Computed values

At the r2SCAN level, an O atom (bonded to 2 In and 1 Zn; to 2 In and 2 Zn without the defect; 2.15 Å from the defect) at an O vacancy (charge +2; the missing O was bonded to 4 In; nearest metals In at 2.4 Å, In at 2.4 Å, In at 2.7 Å, In at 2.9 Å and Zn at 3.6 Å) in amorphous In-Zn oxide (In:Zn = 2:1) (remark: such values missed their lab check; a learned potential made the glass) shows a ¹⁷O quadrupolar coupling constant C_Q of 5.04 MHz and an asymmetry parameter of the nuclear quadrupole interaction of 0.48.

At the HSE06 on r²SCAN geometries level, an O atom (bonded to 1 In, 1 Ga and 1 Zn; 2.66 Å from the defect) at interstitial H (charge -1; as H on metal; nearest metals In at 1.8 Å, Ga at 2.2 Å, Ga at 2.5 Å, Ga at 2.7 Å and In at 2.8 Å) in a-In–Ga–Zn–O with cation ratio In:Ga:Zn = 1:4:1 (remark: such values missed their lab check; a learned potential made the glass; usually not the lowest form at this charge; includes a lasting rearrangement of the glass) shows a ¹⁷O quadrupolar coupling constant C_Q of 4.65 MHz.